## monoclinic SnRuS (P2₁/c, #14)
r²SCAN results
CIELAB lightness L*: 72
redness (a*): -1
b* value: -3
CIELAB chroma C*: 3

## monoclinic Cu₂ScTe₃ (C2/m, #12)
r²SCAN+rVV10 results
CIELAB lightness L*: 64
redness (a*): -2
b* value: 0.00
CIELAB chroma C*: 2

## Zr2PdGe2 (C2/m)
r²SCAN results
CIELAB lightness L*: 76
redness (a*): 1
b* value: 5
CIELAB chroma C*: 5

## Ca2MgAu9Zn2 (C222)
r²SCAN results
CIELAB lightness L*: 87
redness (a*): -3
b* value: 6
CIELAB chroma C*: 7